OsRuN4 (space group P2/m), 1 + 1 superlattice by MS-B86bl -> volume 9.1 A^3/atom